Q: What does r2SCAN+rVV10 give for fcc Pt(110)/cubic NiAl(110)?
A: The W_sep is 4.50 J/m², the smallest cross-interface atomic separation is 2.57 Å and the contact potential difference is 0.538 eV.

Task: estimate the r2SCAN+rVV10 result for Pnma Ni3B(010) on Im-3m W(111).
Answer: W_sep 5.74 J/m², smallest cross-interface atomic separation 2.33 Å and contact potential difference 0.114 eV